manganese zinc silicide (MnZnSi) [No. 129] by SevenNet-0 (machine-learned potential) (remark: not the ground state; without LO-TO splitting) => maximum zone-center phonon frequency (no LO-TO splitting) 357 1/cm
Ba2TlTaO6 [Fm-3m], +1.6% uniaxial strain along [001], other dimensions held by PET-OMat-S (machine-learned potential) (remark: without LO-TO splitting) => maximum zone-center phonon frequency (no LO-TO splitting) 751 1/cm